{"compound": "pristine (100) surface of TiN", "system": "reaction RuO4 → RuO3* + O* at a full inhibitor layer of pyridine (bound by pyridine → C5H4N* + ½ H2; 4.5 per nm²), less one molecule per cell,, 1.78 nm² slab cell, gas phase at 10 Pa", "method": "transition-state theory on rev-vdW-DF2//r2SCAN+rVV10", "remark": "not checked against measurements; its electronic state is in doubt; the product can fall back, so it assumes a further step that takes 1 s; with estimated vibrations", "base-10 logarithm of the per-site net rate in s⁻¹ at 150 °C, assuming no competing reactions": -1.6, "base-10 logarithm of the per-site net rate in s⁻¹ at 250 °C, assuming no competing reactions": -1.1, "base-10 logarithm of the per-site net rate in s⁻¹ at 350 °C, assuming no competing reactions": -0.8}
{"compound": "pristine W(110)", "system": "reaction Hf(OtBu)4 → C16H35HfO4* + H* (by C-H scission; Hf(OtBu)4 = tetrakis(tert-butoxo)hafnium), 1.48 nm² slab cell, gas phase at 10 Pa", "method": "transition-state theory on rev-vdW-DF2//r2SCAN+rVV10", "remark": "this method missed its lab check on sticking probabilities", "base-10 logarithm of the per-site net rate in s⁻¹ at 150 °C, assuming no competing reactions": 4.1, "base-10 logarithm of the per-site net rate in s⁻¹ at 250 °C, assuming no competing reactions": 4.0, "base-10 logarithm of the per-site net rate in s⁻¹ at 350 °C, assuming no competing reactions": 4.0, "base-10 logarithm of the per-site net rate in s⁻¹ at 450 °C, assuming no competing reactions": 4.0}